DFT results

We ran DFT (r2SCAN) on Li2SbAsO6 (R-3) (R-3 order with 100% unlike pairs) and found that its density is 4.880 g/cm³, its mean distance to the nearest neighbour is 1.895 Å, its lattice constant a is 5.022 Å and its lattice constant c is 28.65 Å.
When Sn3SiC4 (P-43m) (+1.6% biaxial strain in the (001) plane) is calculated with LAK, the hole mass (harmonic mean over directions) is 0.475 m_e, the energy relative to the unstrained cell is 6.231 meV/atom and the mean in-plane stress, positive in tension is 4.157 GPa.